With PBEsol, we obtain for Al3Sn (space group Pm-3n) (remark: doubtful) an average DOS within approximately ±0.2 eV of the Fermi level of 0.590 states/eV per atom.
With optB88-vdW, we obtain for MgMn2SbBi (space group P3m1) an average DOS within approximately ±0.2 eV of the Fermi level of 0.989 states/eV per atom, a spin polarization around the Fermi energy of 5.94 % and a maximum local spin moment of 1.378 μ_B.
Calculations on copper(II) sulfide (space group F-43m) with r2SCAN+D3(BJ) yield an average DOS within approximately ±0.2 eV of the Fermi level of 0.781 states/eV per atom, a Fermi velocity averaged over the Fermi surface of 5.156 10⁵ m/s and a relative energy vs. the P63/mmc polymorph of 20.58 meV/atom.
Calculations on Hf2TiNiSi4 (space group Pm) with r2SCAN yield an average DOS within approximately ±0.2 eV of the Fermi level of 0.477 states/eV per atom.
Calculations on BaAl4 (space group I4/mmm) ((001) biaxial strain, ε = +3%) with r2SCAN yield an average DOS within approximately ±0.2 eV of the Fermi level of 0.302 states/eV per atom, a strain energy per atom of 12.07 meV/atom and an average in-plane stress (tensile positive) of 2.491 GPa.
With PBE, we obtain for SrTaRu2Si2 (space group P4mm) an average DOS within approximately ±0.2 eV of the Fermi level of 0.674 states/eV per atom.
With PBE, we obtain for Hf2Zr2CN3 (space group R-3m) ((0001) biaxial strain, ε = -1.5%) an average DOS within approximately ±0.2 eV of the Fermi level of 0.283 states/eV per atom, a strain energy per atom of 8.457 meV/atom and an average in-plane stress (tensile positive) of -7.528 GPa.
With PBEsol, we obtain for Sr2MnCoO6 (space group P4/mmm) (under uniaxial strain of -1% in the [110] direction) an average DOS within approximately ±0.2 eV of the Fermi level of 0.609 states/eV per atom, a spin polarization around the Fermi energy of 3.04 %, a maximum local spin moment of 2.185 μ_B, a strain energy per atom of 0.735 meV/atom and a uniaxial stress (tension positive) of -2.035 GPa.